a free-standing (100) film of 8 cation layers cut from tetragonal (P42/nmc) HfO2, indexed on a 3.6 × 3.6 × 5.2 Å cell, with 1 × (O replaced by 2 Cl) on each face per 37 Å² cell by LDA on r2SCAN+rVV10 geometries (remark: not checked against measurements) → relative energy of the parent bulk polymorph, referenced to bulk monoclinic P21/c 114.6 meV per cation